{"formula": "FeB-type hafnium monosilicide", "xc": "r2SCAN", "width of the energy window where the principal components of Re ε differ in sign [eV]": 0.00, "chroma C*": 6, "L* value": 76, "CIELAB red–green component": 2, "b*": 6, "smallest principal value of ħω_p [eV]": 2.93}